Calculated properties

| compound | space group | case | method | remark | net spin within the atom's Voronoi cell [electrons] |
|---|---|---|---|---|---|
| monoclinic hafnia | - | V_O–F_O, charge 0, spin 1/2, on the O site with 4 Hf at a mean 2.20 Å and the O site with 3 Hf at a mean 2.08 Å, about C1 symmetry, nucleus: Hf with 7 O at 2.04 to 2.27 Å, 3.57 Å from the atom with the most spin | r2SCAN on HSE06 geometries | - | 0.009 |
| diamond cubic Si | Fd-3m | Au on Si's site next to interstitial F, charge -1, spin 1/2, about Cs symmetry, nucleus: Si with 4 Si at 2.34 to 2.37 Å, 5.93 Å from the atom with the most spin, mean of 2 alike | DD-PBE0 on HSE06 geometries | sensitive to the k-mesh | 0.031 |
| β-silicon carbide | - | V_C–O_C, 3C polytype, charge +1, spin 1/2, about Cs symmetry, nucleus: C with 4 Si at 1.87 to 2.02 Å, 3.42 Å from the atom with the most spin, mean of 2 alike | r2SCAN on HSE06 geometries | - | 0.052 |
| beta-Si3N4 | P63/m | interstitial O, charge -1, spin 1/2, about Cs symmetry, nucleus: Si with 4 N at 1.74 Å, 3.06 Å from the atom with the most spin | r2SCAN on HSE06 geometries | this charge is never the stable one | -0.001 |